HISS gives Si_Ga point defect close to the interface of amorphous SiO$_{2}$ on amorphous InGaZnO$_{4}$ (interface 2, depth 3.7 Å into a-InGaZnO$_{4}$, 5 oxygen neighbors) (remark: one site in one model; shallow levels aren't counted) a lowest-formation-energy charge state across the whole amorphous InGaZnO$_{4}$ band gap of 1 e.